DFT results

formula, symmetry, method, heat of formation [eV atom⁻¹]
cubic C6Cr21Fe2, Fm-3m, r2SCAN meta-GGA, 0.12
triclinic C9H12N2O3S, P-1, r2SCAN+rVV10, -0.28
K2Ni2PuS4, C2/m, r2SCAN meta-GGA, -1.29
rhombohedral Cd3F12PuTl2, R-3m, r2SCAN+U, -2.67
orthorhombic BaZnO2 (barium zincate), Pna21, r2SCAN meta-GGA, -2.18
Ca2NiH6, Fm-3m, r2SCAN meta-GGA, -0.52
Fr2Np3O8(TeO3)2, P-1, r2SCAN+U, -2.37
rhombohedral Bi3PuS8Tl3, R-3m, r2SCAN+rVV10, -0.74
monoclinic AlIn2Mg6, C2/c, r2SCAN meta-GGA, -0.03
tetragonal PdSbTi2, P4/mmm, r2SCAN meta-GGA, -0.55
monoclinic Br6CsRb2Sb, P21/c, r2SCAN+rVV10, -1.48
monoclinic AcNa2PmSe4, P2/m, r2SCAN+rVV10, -1.97
Ba2SiS8O28, P21/c, r2SCAN meta-GGA, -1.73
cubic potassium hexafluoromanganate(IV), -, r2SCAN+U, -2.93
triclinic HgI6PbTl2, P1, r2SCAN+rVV10, -0.55
BaAg2GeTe3Se, P1, r2SCAN+rVV10, -0.65